Calculated properties

With r²SCAN+rVV10, we obtain for the Pt(111)/Pca2_1-Hf₀.₅Zr₀.₅O₂(111)/Pt(111) junction in short circuit (6 cation planes thick, ordered alloy, fcc Pt strained to fit the film, abrupt single-domain model, polarization counted from cubic fluorite, with La in place of all the outermost cations and 1/2 O removed for each outermost cation at its top interface) (remark: not checked against measurements; an electrode reconstructed) a difference between the polarities in the two interfaces' mean electron barrier (polarized up minus down) of -0.14 eV, an energy difference between the polarities (polarized up minus down) of -0.09 J/m² and a voltage on the top electrode that makes both polarities equally stable (to first order) of 0.15 V.
Calculations on the TiN/o-Hf₀.₅Zr₀.₅O₂/TiN stack in short circuit ((001)-oriented Pca2_1 film, Ti-terminated (111) electrodes) (8 cation planes thick, ordered alloy, rock-salt TiN strained to fit the film, abrupt single-domain model, polarization counted from cubic fluorite, with Nb in place of all the outermost cations and 1/2 O added for each outermost cation at its top interface) with r²SCAN+rVV10 (remark: not checked against measurements) yield a difference between the polarities in the two interfaces' mean electron barrier (polarized up minus down) of 0.16 eV, an energy difference between the polarities (polarized up minus down) of -0.46 J/m² and a voltage on the top electrode that makes both polarities equally stable (to first order) of 0.47 V.
With PBEsol on r²SCAN+rVV10 geometries, we obtain for the TiN/o-ZrO₂/TiN stack in short circuit ((001)-oriented Pca2_1 film, Ti-terminated (111) electrodes) (8 cation planes thick, rock-salt TiN strained to fit the film, abrupt single-domain model, polarization counted from cubic fluorite, with 1/2 O added and 1/2 H added for each outermost cation at its top interface) (remark: not checked against measurements; a band edge is near the Fermi level in r2SCAN+rVV10, so carriers may spill into the film; electrons in the film probably pin an interface's barrier) a difference between the polarities in the two interfaces' mean electron barrier (polarized up minus down) of 0.20 eV.